Q: What does optB88-vdW give for Zr<sub>3</sub>HfS<sub>8</sub> (space group P-3m1, no. 164)?
A: The theoretical band gap is 0.64 eV.

Task: estimate the LDA (VWN) result for Sn<sub>6</sub>CuAu<sub>5</sub> (space group R-3, no. 148).
Answer: theoretical band gap 0.00 eV

Q: What does PBEsol give for the (110) surface of InLi (space group Pm-3m, no. 221) (film thickness 9.4 Å)?
A: The theoretical band gap is 0.00 eV.

Q: What does GLLB-SC give for a 2D sheet of SiMoN<sub>2</sub>H<sub>4</sub> (space group Amm2, no. 38) (layer count 2)?
A: The theoretical band gap is 2.95 eV.